ordered Sc₀.₇₅In₀.₂₅N (space group Cmmm), neutral Sc vacancy (V_Sc) (site 2 of 2), 32 atoms per supercell by PBE (remark: doubtful: the moment doesn't fit the electron count, so bands are partly filled on this k-mesh) -> total spin moment ms of the cell 2.216 Bohr magnetons, largest local spin magnetic moment μ_spin 0.197 Bohr magnetons
ordered Sc₀.₄In₀.₄Ga₀.₂N (space group Cm), C substitutional on N (C_N) (site 4 of 5), 1/15 substitution by r2SCAN -> total spin moment ms of the cell 1 Bohr magnetons, largest local spin magnetic moment μ_spin 0.366 Bohr magnetons
ordered Mg₀.₈Zn₀.₂O (space group R-3m), neutral Zn vacancy (V_Zn), 40 atoms per supercell by LDA -> total spin moment ms of the cell 1.981 Bohr magnetons, largest local spin magnetic moment μ_spin 0.233 Bohr magnetons
wurtzite AlN (space group P6₃mc), neutral Al vacancy (V_Al), +1% biaxial strain in the (0001) plane, 36-atom supercell by r²SCAN+D3(BJ) -> total spin moment ms of the cell 3 Bohr magnetons, largest local spin magnetic moment μ_spin 0.475 Bohr magnetons